Computed values

- intermetallic Rb$_2$Cd$_5$Sn$_3$ in No. 139: r2SCAN net magnetization 0.00 Bohr magnetons per atom
- lithium nickel fluoride Li$_5$Ni$_2$F$_{12}$ in No. 149: r2SCAN+U net magnetization 0.16 Bohr magnetons per atom
- barium platinum silicide BaPtSi in No. 198: r2SCAN net magnetization 0.00 Bohr magnetons per atom
- lithium technetium oxide LiTcO$_4$ in No. 63: r2SCAN net magnetization 0.00 Bohr magnetons per atom
- Rb2O2 in Immm: r2SCAN+rVV10 net magnetization 0.00 Bohr magnetons per atom
- NaMnAsO4 in Pc: r2SCAN+U net magnetization 0.00 Bohr magnetons per atom
- Na3VNF5 in P-1: r2SCAN+U net magnetization 0.00 Bohr magnetons per atom
- GdSbTe in No. 129: r2SCAN net magnetization 0.00 Bohr magnetons per atom
- CsCrP in P21/m: r2SCAN+rVV10 net magnetization 0.31 Bohr magnetons per atom
- RbV$_2$Se$_2$F in No. 123: r2SCAN net magnetization 0.00 Bohr magnetons per atom
- BaSr2Bi2 in P-3m1: r2SCAN+rVV10 net magnetization 0.00 Bohr magnetons per atom
- lithium beryllium arsenide LiBeAs in No. 194: r2SCAN+rVV10 net magnetization 0.00 Bohr magnetons per atom